Computed values

Formula & Case & Theory & Remark & Result \\
\hline
amorphous Ga-Zn oxide (Ga:Zn = 5:1) & Ga atom (bonded to 5 O at 1.89 to 2.09 Å), defect-free, quenched sample 8 & r2SCAN with semicore states & such values missed their lab check; a learned potential made the glass & ⁷¹Ga C_Q -7.7 MHz \\
amorphous indium-gallium oxide (1:5 In:Ga) & Ga atom (bonded to 5 O at 1.88 to 2.08 Å), defect-free, quenched sample 8 & LAK on r2SCAN geometries & such values missed their lab check; a learned potential made the glass & ⁷¹Ga C_Q -13.3 MHz \\
amorphous mixed oxide of indium, gallium and zinc in the atomic proportions 1:4:1 & Ga atom (bonded to 5 O at 1.86 to 2.15 Å), defect-free, quenched sample 4 & LAK on r2SCAN geometries & such values missed their lab check; a learned potential made the glass & ⁷¹Ga C_Q 20.4 MHz \\
amorphous gallium-zinc oxide (2:1 Ga:Zn) & Ga atom (bonded to 4 O; 3.61 Å from the defect) at an O vacancy holding two H (charge +2; as one H on metal and a hydroxyl; the missing O was bonded to 2 Ga and 2 Zn; nearest metals Ga at 1.7 Å, Ga at 2.3 Å, Zn at 2.4 Å, Zn at 2.5 Å and Ga at 3.5 Å) & HSE06 on r2SCAN geometries & such values missed their lab check; a learned potential made the glass & ⁷¹Ga C_Q -15.0 MHz \\
amorphous indium-gallium oxide (1:2 In:Ga) & Ga atom (bonded to 4 O; 3.79 Å from the defect) at interstitial H (charge -1; as H on metal; nearest metals In at 1.8 Å, Ga at 2.3 Å, Ga at 2.5 Å, In at 3.0 Å and In at 3.1 Å) & LAK on r2SCAN geometries & such values missed their lab check; a learned potential made the glass; usually not the lowest form at this charge & ⁷¹Ga C_Q -16.0 MHz \\
amorphous Ga2O3 & Ga atom (neighbours O at 1.78, 1.80, 1.87 and 1.90 Å; nearest metal Ga at 2.99 Å; 2.41 Å from the defect) at interstitial H (charge +1; as a hydroxyl; nearest metals Ga at 2.4 Å, Ga at 2.4 Å, Ga at 2.8 Å, Ga at 3.0 Å and Ga at 3.3 Å) & r2SCAN meta-GGA & such values missed their lab check; a learned potential made the glass & ⁷¹Ga C_Q 24.6 MHz; electric field gradient asymmetry parameter 0.62 \\
amorphous Ga-Zn oxide (Ga:Zn = 1:1) & Ga atom (bonded to 4 O at 1.84 to 1.88 Å), defect-free, quenched sample 5 & LAK on r2SCAN geometries & such values missed their lab check; a learned potential made the glass & ⁷¹Ga C_Q 17.5 MHz \\